{"compound": "Sc6CoTe2", "space_group": "P-62m", "method": "r2SCAN+rVV10", "remark": "the magnetic order is undecided", "magnetic moment per atom [μB per atom]": 0.18}